DFT results

an extra Al atom in amorphous Hf2Si2O5N2, charge +1, mean over cells by DFT (r2SCAN) (remark: a learned potential made the glass) → atoms-in-molecules charge of Al at the migration TS 2.15 e, total spin magnetic moment at the top of the migration barrier 0.0 μ_B, NN distance of Al (migration transition state, TS) 1.75 Å, distortion energy of the amorphous matrix at the saddle point for migration 7.45 eV
HfSiO4 (I41/amd), Al on Si's site next to Al on Si's site, charge 0, atom: Al with 4 O at 1.70 to 1.86 Å, part of the defect by DFT (r2SCAN) → Al Bader charge q (ground state) 2.46 e
a-Al₂O₃ with OH coverage of 7.2 nm⁻², surface Al atom (bonded to 4 O, and to C of the adsorbate; 1.6 Å below the adsorbate-free surface's top heavy atom) beside adsorbed MgCp2 (with a ligand detached from its metal), adsorbate coverage of 0.90 per nm² by r²SCAN on r²SCAN+rVV10 geometries (remark: one small patch, and a learned potential made the glass; the surface is metastable, as it has a lower form; partly dissociated, with a bond stretched by over 18%; a bond of the surface opens) → ground-state q_Bader(Al) 2.47 e, final-state Bader charge of Al, including the core-hole charge 2.72 e
wurtzite AlN (P6₃mc), S–Ca complex (S_N–Ca_Al), charge 0, atom: Al with 3 N at 1.85 to 1.87 Å and 1 S at 2.18 Å, 2.2 Å from the defect by DFT (r2SCAN) → Al Bader charge q (ground state) 2.38 e, Al Bader charge variation ΔQ with respect to the perfect lattice -0.02 e